r2SCAN predicts that Ga₃In₃AsSb₅ (Cm, #8) has a formation energy of -0.2 eV atom⁻¹.
PBEsol gives a ZnIrHfCa(110) slab (F-43m, #216) (d_slab = 4.7 Å) a DOS within ~0.2 eV of EF of 1.123 states/eV per atom.